Calculated properties

Crystal & Space group & System & Theory & Remark & Result & experiment \\
\hline
(10-10)-oriented hexagonal TiCoSi surface & P-62m & 20.9 Å film & DFT-LDA & doubtful: it includes the strain energy of another functional's geometry & surface formation energy 3.28 J/m2 & - \\
ZnSiBi2 & R3m & (11-20) surface, 9.0 Å film & r²SCAN+SOC & - & work function Φ 4.22 eV & - \\
(010)-oriented monoclinic TaVO5 surface & P21/m & 7.5 Å film & GGA-PBE & - & electron affinity χ 4.99 eV & - \\
(001)-oriented B20 NiSi surface & - & 8.9 Å film & vdW-DF-C09 & - & work function Φ 4.75 eV & NiSi (Pnma): work function 4.82 eV \\